DFT results

When o-hafnium oxide (space group Pca2₁) is calculated with HSE, the cell parameter a is 5.245 Å, the cell parameter along the b axis is 5.034 Å, the lattice parameter c is 5.061 Å, the mass density is 10.46 g/cm^3, the mean nearest-neighbour distance is 2.062 Å and the smallest first-neighbour distance of oxygen is 2.035 Å. Experiment gives HfO2 (phase not stated) a density of 10.01 g/cm³.